Within HSE06 ΔSCF on r2SCAN+rVV10 geometries, a C atom (bonded to O and 2 C; one of 2 alike) of intact adsorbed acetylacetone (enol) on dehydrated a-SiO2 surface carrying free OH groups (1.4 per nm²) alongside strained, exposed Si atoms (surface concentration Γ = 0.69 nm⁻²) (remark: its lab check passed, but had no case like this; one small patch, and a learned potential made the glass; the surface is metastable, as it has a lower form; at best metastable, as a reacted form is lower; less sure, as electrons probably drifted into a level that the hole pulls down) is found to have a core-level C 1s binding energy (from the vacuum level of the adsorbate-free surface, calibrated to one measured line) of 294.04 eV.